First-principles data

Calculations on SrAl2S4 [I-4] with r2SCAN+U, at the ground state's structure yield an estimated energy gap from the Eu²⁺ 5d level to the bottom of the conduction band of 1.03 eV.